Simulation summary

[DFT (PBEsol)] rhombohedral Na2ScInCl6 (R3, No. 146), R3 chemical order, 38% hetero-pairs: enthalpy of formation = -1.75 eV per atom
[DFT (LDA)] hexagonal Cu6AlSn (P-6m2, No. 187), in the Cu6InSn lattice: density of states N(E) averaged over approximately EF ± 0.2 eV = 0.321 states/eV per atom
[hybrid DFT (HSE06)] monoclinic CuPd4Se (C2/m, No. 12): density of states N(E) averaged over approximately EF ± 0.2 eV = 0.380 states/eV per atom
[DFT (r2SCAN)] Sn3Ge2 (Imm2): cell parameter a = 4.392 Å, length of lattice vector b = 22.05 Å, lattice constant c = 6.188 Å, theoretical density = 5.557 g/cm³, average nearest-neighbor distance = 2.626 Å, shortest Sn–X distance (X in the first shell) = 2.654 Å